formula; space group; case; functional; remark; result
Ba2NiTe4O10Cl2; P-1; neutral vacant Cl site (VCl), 38-atom simulation cell; DSH; -; "calculated gap between the highest occupied and lowest unoccupied levels 2.014 eV; net spin magnetisation per cell 3 Bohr magnetons; maximum spin magnetic moment on a single atom 1.822 Bohr magnetons"
CuSn2As3; Cc; S atom occupying an As lattice site (SAs) (site 2 of 3), 1 of 18 replaced; DFT-HSE06; -; calculated gap between the highest occupied and lowest unoccupied levels 0.000 eV
Pt3S4Te2; C2/m; Bi atom occupying a Te lattice site (BiTe), 1 of 6 replaced; SCAN+rVV10; -; calculated gap between the highest occupied and lowest unoccupied levels 0.000 eV
stannite Cu2CdSnTe4; -; Ca atom occupying a Cu lattice site (CaCu), 1 of 8 replaced; DFT-HSE06; doubtful: the run may have ended in a false, metastable or unconverged electronic or spin state; calculated gap between the highest occupied and lowest unoccupied levels 0.000 eV
BaPdNiO4; Imma; Sr atom occupying a Ba lattice site (SrBa), 1 of 4 replaced; GAM; -; calculated gap between the highest occupied and lowest unoccupied levels 0.108 eV
SnS2; Fd-3m; Fe atom occupying a Sn lattice site (FeSn), doped with 25% iron; BEEF-vdW; -; calculated gap between the highest occupied and lowest unoccupied levels 0.000 eV
cubic perovskite KTaO3; -; P atom occupying an O lattice site (PO), 1 of 24 replaced; DFT-HSE06; -; "calculated gap between the highest occupied and lowest unoccupied levels 1.115 eV; net spin magnetisation per cell 1 Bohr magnetons; maximum spin magnetic moment on a single atom 0.505 Bohr magnetons"
CuCoSnS4; Imma; Sb substituting for Co, 1 in 4; r2SCAN+rVV10; doubtful: the moment doesn't fit the electron count, so bands are partly filled on this k-mesh; calculated gap between the highest occupied and lowest unoccupied levels 0.000 eV